Computed values

layered hexagonal (held flat) AlN with Mg on 4.17% of the cation sites and O on 4.17% of the anion sites, stress-free, one quasi-random Al46Mg2N46O2 cell
functional: HSE06 on r²SCAN+rVV10 geometries
remark: not checked against measurements
energy relative to the wurtzite-type (B4) structure: 193.0 meV per formula unit

gas-phase reaction TiCl4 + Si(CH3)(OSiH3)3 → Ti(CH3)Cl3 + SiCl(OSiH3)3, second reactant: a molecular model of a methyl; surface modeled: a low-k organosilicate
functional: PW6B95-D3(BJ)//ωB97X-D3(BJ)
remark: not checked against measurements; another of the model's groups binds in the highest saddle, which may lie too low
activation enthalpy ΔH‡ at 298 K for the singlet pathway from isolated reactants: 142.4 kJ mol⁻¹

non-crystalline HfO2 with 6.7 surface OH groups per square nanometer, reaction C4H10O3P* + H2O → BuPO3H2 + OH* at a full inhibitor layer of butylphosphonic acid (bound by BuPO3H2 + OH* → PC4H10O3* + H2O; 3.3 per nm²), surface cell area 1.19 nm²
functional: r²SCAN+rVV10
remark: this method missed its lab check on layers' densities and losses; one patch of a glass that a learned potential made; the saddle may be that of another motion
apparent barrier (transition state vs. separated reactants): 0.03 eV

(111) crystal plane of beta-phase PbF2, as a surface, reaction Pb* + F* + Hacac(g) → Pb(acac)* + HF(g) at a top Pb atom (originally bonded to 7 F), 1.35 nm² supercell
functional: rev-vdW-DF2//r²SCAN+rVV10
remark: not checked against measurements
ΔE_uptake of the ligand: 0.45 eV